First-principles data

PBEsol predicts that an orthorhombic La2RhPdGe4(110) slab (Amm2) (film 4.6 angstroms in thickness) has a work function φ of 3.73 eV.

HISS predicts that a Zn-on-Al substitution in orthorhombic CoNi3Al4 (Cmmm) (12.5% Zn-doped) has a D(E) averaged from about 0.4 eV below to about 0.4 eV above EF of 0.212 states/eV per atom, a spin polarization around the Fermi energy of 9.87 %, a M_tot per cell of 3.525 μ_B and a highest spin moment of any atom of 1.534 μ_B.

r2SCAN+SOC predicts that neutral interstitial C in tetragonal HfTi2Ge2 (P4/mbm) (vs. pure elements, 30 atoms/cell) has a formation enthalpy of 0.03 eV.

r²SCAN predicts that triclinic Cd2SiGePAs3 (P1) has a mass per unit volume of 5.048 g/cc, an average nearest-neighbor distance of 2.389 Å, an a of 5.876 Å, a lattice parameter b of 5.916 Å, a unit-cell parameter c of 6.876 Å and a mean interatomic distance between silicon and its 4 nearest neighbouring atoms of 2.337 Å.

PBEsol predicts that a fluorite NpO2(111) slab (film 12.3 angstroms in thickness) has a surface energy per unit area of 0.97 J m⁻².

HSE06 predicts that an orthorhombic Ni8ZnSi2(010) slab (Immm) (film 9.3 angstroms in thickness) has a theoretical electronic band gap of 0.00 eV.

HSE06 predicts that a neutral Mg-site vacancy in monoclinic MgCd2SeTe2 (C2) (cell size N_atoms = 24) has a theoretical widest band gap in the vicinity of the Fermi level of 1.250 eV and a theoretical ε(lowest unoccupied) − ε(highest occupied) of 0.000 eV.

r²SCAN gives tetragonal Co4Cu (I4/m) a ΔHf of 0.07 eV per atom.

mBEEF gives a Sb-on-Sn substitution (site 4 of 5) in trigonal Sn5S4Se6 (P3m1) (1 in every 15 substituted) (remark: doubtful: it includes the strain energy of another functional's geometry) a substitution energy of 0.91 eV.

PBEsol gives a Hg-on-Zn substitution (site 1 of 2) in tetragonal MgZn3Se4 (I-42m) (1 in every 12 substituted) a theoretical widest band gap in the vicinity of the Fermi level of 1.317 eV and a theoretical ε(lowest unoccupied) − ε(highest occupied) of 1.317 eV.

HSE06 predicts that the (11-20) surface of V3WAl2C2 (P3m1) (4.4 Å film) (remark: doubtful: it includes the strain energy of another functional's geometry) has a surface energy per unit area of 2.73 J m⁻².

PBEsol gives the (10-10) surface of HfZr2 (P6/mmm) (17.1 Å film) a D(E) averaged from about 0.2 eV below to about 0.2 eV above EF of 1.034 states/eV per atom.